Computed values

[r2SCAN] trigonal Ga₂B₄As₃Sb₃ (space group P3m1): minimum optical phonon frequency ω_min at the Γ point (imaginary modes negative) = 50.51 cm-1
[r2SCAN] orthorhombic barium copper sulfide Ba₂Cu₃S₅ (space group Cmmm), (001) in-plane biaxial strain of +3%, no out-of-plane cell relaxation: minimum optical phonon frequency ω_min at the Γ point (imaginary modes negative) = -52.66 cm-1
[PET-OMAD-S (machine-learned potential)] orthorhombic Zr-Ru-Cu compound Zr₄RuCu (space group Cmmm), (100)-plane biaxial strain: +1%: minimum optical phonon frequency ω_min at the Γ point (imaginary modes negative) = 87.80 cm-1
[PBEsol] LaAgNiZn (space group R3m): minimum optical phonon frequency ω_min at the Γ point (imaginary modes negative) = 92.23 cm-1, phonon-limited in-plane resistivity ρab at 300 K = 19.14 uOhm cm, phonon-limited resistivity along the c axis at 300 K = 51.21 uOhm cm, electron-phonon coupling constant λ = 0.423, electron mean free path λ (300 K) = 5.909 nm